Simulation summary

At the r²SCAN level, ZrNiGe (P-62m) shows a density of 7.91 g/cm³, an energy above competing phases of 157 meV/atom, a cohesive energy of 5.44 eV/atom and a states at Fermi level of 0.24 per eV per atom.
According to r²SCAN, Nb5B6 (Cmmm) has a density of 7.40 g/cm³, an energy above competing phases of 0 meV/atom, a cohesive energy of 7.14 eV/atom and a states at Fermi level of 0.27 per eV per atom.
According to r2SCAN+rVV10, chalcopyrite cadmium germanium diarsenide has a density of 5.58 g/cm³, an energy above competing phases of -15 meV/atom and a cohesive energy of 3.01 eV/atom. In the lab, it shows a density of 5.613 g/cm³ (chalcopyrite, X-ray).
At the r²SCAN level, terbium diselenide (P2_1/c) shows a density of 7.53 g/cm³ and an energy above competing phases of 13 meV/atom.
At the r²SCAN level, Sc3InO6 (R-3) shows a density of 4.68 g/cm³ and a cohesive energy of 6.45 eV/atom.
According to optB86b-vdW, α-plumbous oxide has a density of 9.11 g/cm³ and an energy above competing phases of -191 meV/atom. In the lab, it shows a density of 9.3 g/cm³ (litharge (tetragonal)).
At the r2SCAN+rVV10 level, Mg5SeS4 (I4/mmm) shows a density of 3.02 g/cm³, an energy above competing phases of 11 meV/atom and a cohesive energy of 4.05 eV/atom.
At the r²SCAN level, Na6Sr18CdRu5O36 (P-3) shows a density of 5.18 g/cm³, an energy above competing phases of 18 meV/atom, a cohesive energy of 4.98 eV/atom and a states at Fermi level of 0.25 per eV per atom.
At the r2SCAN+rVV10 level, Ta2NiSe4 (P-3m1) shows a density of 9.22 g/cm³, an energy above competing phases of 89 meV/atom, a cohesive energy of 5.36 eV/atom and a states at Fermi level of 0.41 per eV per atom.
According to r²SCAN, ErWB4 (Pbam) has a density of 10.47 g/cm³ and an energy above competing phases of -50 meV/atom.
At the r2SCAN+rVV10 level, CaTeO3 (P21) shows a density of 4.33 g/cm³, an energy above competing phases of 20 meV/atom and a cohesive energy of 4.81 eV/atom.
According to r²SCAN, In3Mo15S19 (P2_1/m) has a density of 5.34 g/cm³, an energy above competing phases of -3 meV/atom, a cohesive energy of 4.76 eV/atom and a states at Fermi level of 0.34 per eV per atom.
At the r²SCAN level, manganese(II) selenite (Pnma) shows a density of 4.91 g/cm³, an energy above competing phases of 112 meV/atom and a cohesive energy of 4.19 eV/atom.
At the r²SCAN level, Fe3Pd (Fm-3m) shows a density of 8.82 g/cm³, an energy above competing phases of 84 meV/atom, a cohesive energy of 4.51 eV/atom and a states at Fermi level of 0.61 per eV per atom.
At the r2SCAN+U level, CaBi6V4O20 (P-1) shows a density of 6.64 g/cm³ and an energy above competing phases of -9 meV/atom.
At the r²SCAN level, Sr8Rh16B16F (C2) (spin polarisation off) shows a density of 6.89 g/cm³, a cohesive energy of 5.58 eV/atom and a states at Fermi level of 0.199 per eV per atom.
At the r²SCAN level, Ta3MoN2 (P4mm) shows a density of 14.52 g/cm³, an energy above competing phases of 93 meV/atom, a cohesive energy of 7.40 eV/atom and a states at Fermi level of 0.34 per eV per atom.
According to r2SCAN+rVV10, AgCuSnTe3 (P2_1/m) has a density of 7.15 g/cm³, an energy above competing phases of 84 meV/atom, a cohesive energy of 3.13 eV/atom and a states at Fermi level of 0.46 per eV per atom.
According to r²SCAN, Sr2BeSi2O7 (P-421m) has a density of 3.90 g/cm³, an energy above competing phases of 2 meV/atom and a cohesive energy of 6.27 eV/atom.
According to r2SCAN+rVV10, zirconium monosulfide (P6_3/mmc) has a density of 5.82 g/cm³, an energy above competing phases of 103 meV/atom, a cohesive energy of 6.33 eV/atom and a states at Fermi level of 0.41 per eV per atom.
At the r2SCAN+D4 level, VSe5 (Cmcm) shows a density of 5.13 g/cm³, an energy above competing phases of 18 meV/atom and a states at Fermi level of 0.02 per eV per atom.
At the HSEsol level, NiV15Si8O56 (R3) shows a density of 3.03 g/cm³ and an energy above competing phases of 96 meV/atom.
At the r2SCAN+rVV10 level, In2SnTe (I-42d) shows a density of 5.51 g/cm³, an energy above competing phases of 21 meV/atom and a cohesive energy of 3.02 eV/atom.
At the r²SCAN level, CeCu3Al2 (Cmmm) shows a density of 6.53 g/cm³, an energy above competing phases of -9 meV/atom, a cohesive energy of 4.20 eV/atom and a states at Fermi level of 0.63 per eV per atom.
At the r2SCAN+U level, Mg2MoO4 (P4_122) shows a density of 4.39 g/cm³ and an energy above competing phases of 30 meV/atom.
According to r²SCAN, ZrBi (P63/mmc) has a density of 9.30 g/cm³, an energy above competing phases of 85 meV/atom, a cohesive energy of 4.38 eV/atom and a states at Fermi level of 0.49 per eV per atom.
At the r²SCAN level, ZnBeSi2N4 (Pc) shows a density of 4.17 g/cm³, an energy above competing phases of 31 meV/atom and a cohesive energy of 5.37 eV/atom.
At the r²SCAN level, Li2HfTeO6 (R3) shows a density of 6.52 g/cm³, an energy above competing phases of -9 meV/atom and a cohesive energy of 5.21 eV/atom.
According to r²SCAN, Mo2Co21B6 (Fm-3m) has a density of 8.81 g/cm³, an energy above competing phases of 31 meV/atom, a cohesive energy of 5.22 eV/atom and a states at Fermi level of 0.76 per eV per atom.
According to r²SCAN, Mg3NbRh4 (Pmmm) has a density of 7.92 g/cm³, an energy above competing phases of 34 meV/atom, a cohesive energy of 4.74 eV/atom and a states at Fermi level of 0.38 per eV per atom.
According to r²SCAN, Zn2Si2As3P (C2) has a density of 4.42 g/cm³, an energy above competing phases of 3 meV/atom and a cohesive energy of 3.33 eV/atom.
According to r²SCAN, La2Pt3Ge (Pmm2) has a density of 11.43 g/cm³, an energy above competing phases of 29 meV/atom, a cohesive energy of 5.95 eV/atom and a states at Fermi level of 0.49 per eV per atom.